Task: estimate the r2SCAN ΔSCF on r2SCAN+rVV10 geometries result for a surface Zn atom (bonded to 3 O, and to F of the adsorbate; level with the adsorbate-free surface's top heavy atom; Zn-O 1.93 to 2.08 Å, Zn-adsorbate F 1.94 Å) beside reacted HF (split into F (on Zn) and H (on O)) on clean wz-ZnO(10$\bar{1}$0) surface (coverage 0.75 × 10¹⁴ cm⁻²) (remark: its lab check passed, but had no case like this; its calibration, in a metal, may not carry over; other products may be lower).
Answer: core-level Zn 2p3/2 binding energy (from the vacuum level of the adsorbate-free surface, calibrated to one measured line) 1026.89 eV